ZrSiO4 [I41/amd], N on O's site next to Y on Zr's site; hybrid DFT (HSE06) (remark: the host may rearrange around N_O–Y_Zr(+1)); (+/0) CTL above the VBM 1.55 eV; (+/0) CTL below the CBM 4.90 eV
InAsS4 [I-4], interstitial As; r²SCAN+rVV10 with HSE06 band edges (remark: further charges may be stable); (3+/2+) CTL above the VBM 0.46 eV; (3+/2+) CTL below the CBM 2.47 eV; (2+/+) CTL above the VBM 1.00 eV; (2+/+) CTL below the CBM 1.93 eV; (+/0) CTL above the VBM 1.31 eV; (+/0) CTL below the CBM 1.62 eV
Ag₃SbSe₂S₂ [C2, monoclinic], W_Sb; DD-RSH-CAM (remark: further charges may be stable); (+/0) CTL above the VBM 1.24 eV; (+/0) CTL below the CBM 0.02 eV
bismuth germanate [I4̄3d, cubic], Pb_Bi; DD-RSH-CAM; (+/0) CTL above the VBM 1.69 eV; (+/0) CTL below the CBM 4.40 eV; (0/−) CTL above the VBM 1.82 eV; (0/−) CTL below the CBM 4.27 eV